Calculated properties

With r2SCAN+rVV10, we obtain for ZrPtSe₂Te₂ (P3̄m1) an a of 3.890 Å and a lattice parameter c of 12.06 Å. Calculations on In₃Al₂NP₄ (Cm) with MACE-MPA-0+D3(BJ) (machine-learned potential) yield a lowest zone-center optical phonon frequency (negative if imaginary) of 61.84 cm⁻¹. Calculations on Nb₂Rh₃Zn (P4/mmm) with HSE06 hybrid DFT yield a computed band gap Eg of 0.0 eV. With DFT (PBEsol), we obtain for FePd₂Pt₂ (Cm) a N(E) within ~0.4 eV of EF of 1.150 states/eV per atom, a spin polarization near the Fermi level of -18.51 %, a G_VRH of 77.60 GPa, a Hill Young's modulus EH of 208.9 GPa, a max. Γ phonon freq. (computed cell) of 204.7 cm⁻¹ and a maximum site-projected spin moment of 3.200 μ_B. With HSE06 hybrid DFT, we obtain for a (110) surface slab of Ir₅CoAl₄ (~8 Å thick, outermost Co replaced by Ni) (remark: doubtful: the cells may be in different spin or electronic states, so their differences needn't come from the stated change) a net magnetic moment μ of 0.2 μ_B/atom. Calculations on a neutral N vacancy (next to 4 Hf and 2 Sc) in ScHf3N4 (Pm-3m) (32-atom cell) with r2SCAN meta-GGA yield a N(E) within ~0.4 eV of EF of 0.301 states/eV per atom. With SevenNet-0 (machine-learned potential), we obtain for Ca₃Zn₉In₂Ga (Fmm2) a G_VRH of 8.91 GPa, a Hill Young's modulus EH of 25.23 GPa, a max. Γ phonon freq. (computed cell) of 207.2 cm⁻¹, a Voigt-Reuss-Hill Poisson ratio ν_VRH of 0.416, a polycrystalline longitudinal sound velocity of 3.383 km/s and a shear sound speed (polycrystalline) of 1.284 km/s. Calculations on ordered Na₀.₅Li₂.₅TeF (I4/mmm) with PET-MAD-S 1.6 (machine-learned potential) yield a B0 of 40 GPa. Calculations on MgCoGe (P4/nmm) with DFT (PBEsol) yield a N(E) within ~0.2 eV of EF of 0.600 states/eV per atom. With N12-SX, we obtain for the (101) facet of Cs₂TeCl₄Br₂ (I4/mmm) (12.2 Å thick layer) a computed band gap Eg of 3.3 eV. With MS1, we obtain for a neutral gold-on-nickel antisite defect (Au_Ni) in Ni₄AuS₈ (F4̄3m) (calculated in a cell of 26 atoms) a N(E) within ~0.4 eV of EF of 0.510 states/eV per atom. With r2SCAN meta-GGA, we obtain for a gallium-on-platinum substitution (Ga_Pt) (next to 4 Pd and 8 Pt) in MoPt₆Pd (P4/mmm) (1 out of 24) a N(E) within ~0.4 eV of EF of 0.861 states/eV per atom.